DFT results

interstitial H in amorphous InGaZnO4 of low density (4.75 g/cm³), mean over samples by HSE06 (remark: a learned potential made the glass; the activation energy is too high, to judge by measurements) -> macroscopic migration barrier, highest saddle on the easiest long-range path minus deepest-site energy, q = +1 1.61 eV